First-principles data

[DFT (PBEsol)] TiGaAl (I41/amd), (001) surface, 12.0 Å film: DOS within ~0.2 eV of EF = 0.481 states/eV per atom